With r2SCAN, we obtain for rhombohedral Sc5Zr2TiN8 [R-3m] an atomic volume of 11.3 Å^3/atom.
With r2SCAN+rVV10, we obtain for Sr4As2O [I4/mmm] an atomic volume of 27.1 Å^3/atom.
With PBEsol, we obtain for rhombohedral NaY2Hf4C2N5 [R-3m] an atomic volume of 12.9 Å^3/atom.
With r2SCAN, we obtain for YAuO2 [P2/c] an atomic volume of 15.9 Å^3/atom.